First-principles data

1. Ga₆GeAs₄TeSe₄ (P1): DFT-r2SCAN theoretical band gap 0.89 eV